Ir2BeSi (iridium beryllium silicide) [Fm-3m], (110) facet
functional: PBE
electron work function: 5.26 eV

NaPd3H2 (sodium palladium hydride) [Cmmm], (021) facet
functional: r2SCAN+rVV10
electron work function: 3.80 eV